First-principles data

YNi$_{5}$Zn$_{7}$ (Imm2) | r2SCAN, harmonic | maximum phonon frequency (r2SCAN): 317 cm⁻¹ | r2SCAN minimum phonon frequency ω$_{min}$ over cell-doubling modes (< 0 if imaginary): 55 cm⁻¹ | first phonon band gap edge ratio from r2SCAN (upper/lower, 1 when there is no gap): 1 | C$_{V}$ per unit volume at 298 K (r²SCAN, harmonic): 2.913 MJ/(m³·K)
K3Ca2BiO6 (C2/m) | hybrid DFT (HSE06) | calculated minimum direct energy gap: 3.47 eV | calculated fundamental gap including spin–orbit effects: 3.37 eV